Simulation summary

crystal	case	method	remark	result
amorphous SiO2 with 4.1 F per nm²	etch step (*O)SiF3 + CF4(g) → *OCF3 + SiF4(g) (CF4 breaking the last Si-O back bond; once the site has reacted with 1 HF), at the Si that starts bonded to F at 1.56, F at 1.57, F at 1.57 and O at 1.61 Å, whose 1.61 Å bond breaks, 1.45 nm² cell	HSE06-D3(BJ)//r2SCAN+rVV10	r2SCAN+rVV10 missed its lab check on barriers; one patch of a glass that a learned potential made; one site of one small amorphous model; the surface is metastable, as it has a lower form	reaction barrier measured from the adsorbed initial state 3.31 eV; relative TS energy (separated reactants = 0) 3.21 eV; energy barrier for the back reaction from the adsorbed product complex 3.37 eV; maximum energy increase from any state to any later state along the reaction path, counting desorption 3.31 eV
Si(110) with a monolayer of H (one on each outermost Si atom)	etch step (*Si)(*SiH)2Si(OH) + H2O(g) + NH3(g) → (*Si)(*SiH)Si(OH)2 + *SiH2 + NH3(g) (H2O breaking the Si-Si chain bond, with NH3 as the proton's relay), in-plane cell area of 1.25 nm²	rev-vdW-DF2//r2SCAN+rVV10	r2SCAN+rVV10 missed its lab check on barriers	reaction barrier measured from the adsorbed initial state 2.14 eV; relative TS energy (separated reactants = 0) 1.22 eV; energy barrier for the back reaction from the adsorbed product complex 1.45 eV
amorphous Si3N4 with 4.3 NH2 and 4.3 NH per nm²	reaction N-H* + ZrCp(NMe2)3 → N-Zr(C5H5)(NMe2)2* + HNMe2 (ZrCp(NMe2)3 = (cyclopentadienyl)tris(dimethylamido)zirconium), 1.16 nm² cell	HSE06-D3(BJ)//r2SCAN+rVV10	r2SCAN+rVV10 missed its lab check on barriers; its edge-sharing tetrahedra may be unusually reactive; one patch of a glass that a learned potential made; the slab has a lower form	energy barrier with respect to the adsorbed state 0.53 eV; E_TS − E(separated reactants) -0.69 eV
bare tungsten(110)	reaction WCl5 → WCl4* + Cl* at a full inhibitor layer of acetic acid (bound by AcOH → C2H3O2* + ½ H2; 7.4 per nm²), less one molecule per cell,, supercell area of 1.48 nm²	rev-vdW-DF2//r2SCAN+rVV10	not checked against measurements; the adsorbed precursor is ionized, so this holds only at about one per cell; the inhibitors move aside, over an unknown barrier	energy barrier with respect to the adsorbed state 2.06 eV
amorphous HfO₂ surface bearing 6.7 OH groups per nm²	reaction triazole → C2H2N3* + H* (by N-H scission; triazole = 1,2,4-triazole), supercell area of 1.19 nm²	optB88-vdW//r2SCAN+rVV10	r2SCAN+rVV10 missed its lab check on barriers; one patch of a glass that a learned potential made	energy barrier with respect to the adsorbed state 0.43 eV; E_TS − E(separated reactants) -1.06 eV
clean Ge(001)-(2×1)	reaction Ge2H6(g) → GeH3* + GeH3* (dissociative adsorption; the two halves go to facing atoms of two dimer rows) at whichever two nearby dimer atoms give the lowest path (bare Ge and bare Ge), surface supercell of 2.56 nm²	HSE06-D3(BJ)//r2SCAN+rVV10	r2SCAN+rVV10 missed its lab check on barriers	activation energy with respect to the adsorbed reactant 0.56 eV; saddle-point energy relative to the separated reactants -0.23 eV; reverse activation barrier E_a(rev) 1.45 eV; overall barrier height, largest energy difference between any state and a later, higher one 0.56 eV